Calculated properties

DFT-PBEsol gives rock salt ScS (space group Fm3̄m) (-1% biaxial strain in the (001) plane) a lowest Γ-point phonon frequency excluding acoustic modes (imaginary reported as negative) of 317.2 cm⁻¹.
PBEsol+D3 predicts that trigonal Se (-0.8% biaxial strain in the (0001) plane) has a lowest Γ-point phonon frequency excluding acoustic modes (imaginary reported as negative) of 138.3 cm⁻¹.
DFT-PBEsol gives anatase (TiO₂) (+2% uniaxial strain along [110], other dimensions held) a lowest Γ-point phonon frequency excluding acoustic modes (imaginary reported as negative) of 109.4 cm⁻¹.
SevenNet-l3i5+D3(BJ) (machine-learned potential) predicts that indium arsenide (InAs) (-3% biaxial strain in the (001) plane) has a lowest Γ-point phonon frequency excluding acoustic modes (imaginary reported as negative) of 207.8 cm⁻¹.
DFT (LDA) predicts that MgBi (space group P-6m2) (+2% biaxial strain in the (0001) plane, other dimensions held) has a lowest Γ-point phonon frequency excluding acoustic modes (imaginary reported as negative) of 112.5 cm⁻¹.
MACE-MPA-0 (machine-learned potential) gives hafnium cobalt palladium silicide (Hf₂CoPd₃Si₄) (space group C222) a lowest Γ-point phonon frequency excluding acoustic modes (imaginary reported as negative) of 63.20 cm⁻¹.
MACE-MPA-0 (machine-learned potential) gives θ-CuGa2 (space group P4/mmm) (-2.25% biaxial strain in the (001) plane, other dimensions held) a lowest Γ-point phonon frequency excluding acoustic modes (imaginary reported as negative) of 76.10 cm⁻¹.
EAM (force field) gives MoPt intermetallic (space group P4/mmm) a lowest Γ-point phonon frequency excluding acoustic modes (imaginary reported as negative) of 101.3 cm⁻¹.
DFT-PBE predicts that CuAg3Cl4 (space group P-43m) has a lowest Γ-point phonon frequency excluding acoustic modes (imaginary reported as negative) of 27.11 cm⁻¹.
MACE-MPA-0 (machine-learned potential) predicts that titanium tantalum silicide (TiTaSi₂) (space group P6̄m2) has a lowest Γ-point phonon frequency excluding acoustic modes (imaginary reported as negative) of 111.0 cm⁻¹.
optB88-vdW predicts that NbP (space group I41md) (-3% biaxial strain in the (001) plane) has a lowest Γ-point phonon frequency excluding acoustic modes (imaginary reported as negative) of 177.4 cm⁻¹.
PET-OMat-S (machine-learned potential) predicts that V₂Ir₃Cu₃ intermetallic (space group P4̄m2) has a lowest Γ-point phonon frequency excluding acoustic modes (imaginary reported as negative) of 72.46 cm⁻¹.
SevenNet-0 (machine-learned potential) gives AlNiCu intermetallic (space group P3m1) a lowest Γ-point phonon frequency excluding acoustic modes (imaginary reported as negative) of 108.2 cm⁻¹.
DFT-PBE gives YPbPSe (space group P4/mmm) a lowest Γ-point phonon frequency excluding acoustic modes (imaginary reported as negative) of 35.45 cm⁻¹.
DFT (r2SCAN) predicts that zirconium selenide (ZrSe) (space group P6₃/mmc) has a lowest Γ-point phonon frequency excluding acoustic modes (imaginary reported as negative) of 161.8 cm⁻¹.
MACE-MPA-0 (machine-learned potential) gives strontium calcium manganese oxide (SrCaMn₂O₆) (space group Fm3̄m) (remark: not the ground state) a lowest Γ-point phonon frequency excluding acoustic modes (imaginary reported as negative) of -188.0 cm⁻¹.